Simulation summary

Q: What does ωB97M-V//r2SCAN+rVV10 give for the reaction Zr* + 4 F* + 4 Si(CH3)3(OCH3)(g) → Zr vacancy + Zr(OCH3)4(g) + 4 SiF(CH3)3(g) at a top Zr atom (originally bonded to 6 F) on β-ZrF$_4$(100) slab (A = 1.54 nm² per surface cell) (remark: r2SCAN+rVV10 missed its lab check on which materials etch)?
A: The energy change of the overall reaction per etched atom is 3.27 eV.

Q: What does rev-vdW-DF2//r2SCAN+rVV10 give for the reaction Al* + 3 F* + 3 C2H6(g) → Al vacancy + Al(C2H5)3(g) + 3 HF(g) at a top Al atom (originally bonded to 5 F) on amorphous form of AlF$_3$ (A = 1.39 nm² per surface cell) (remark: r2SCAN+rVV10 missed its lab check on which materials etch; one site of one small amorphous model)?
A: The energy change of the overall reaction per etched atom is 9.68 eV.

Q: What does HSE06-D3(BJ)//r2SCAN+rVV10 give for the reaction Al* + 3 F* + Hacac(g) → Al vacancy + AlF2(acac)(g) + HF(g) at a top Al atom (originally bonded to 3 F and 3 O) on fluorinated α-Al$_2$O$_3$(0001) with 10.2×10¹⁴ F/cm² (rebuilt surface, 1.37 nm² simulation cell) (remark: r2SCAN+rVV10 missed its lab check on which materials etch; the starting site has a lower form; the surface has many rebuilt forms, and lower ones may exist)?
A: The energy change of the overall reaction per etched atom is 3.34 eV.

Task: estimate the HSE06-D3(BJ)//r2SCAN+rVV10 result for the reaction Hf* + 4 CH3COOH(g) → Hf vacancy holding 4 H + Hf(CH3COO)4(g) at a top Hf atom (originally bonded to 5 O) on bare amorphous HfO2 (1.19 nm² cell) (remark: r2SCAN+rVV10 missed its lab check on which materials etch; one patch of a glass that a learned potential made).
Answer: energy change of the overall reaction per etched atom -3.25 eV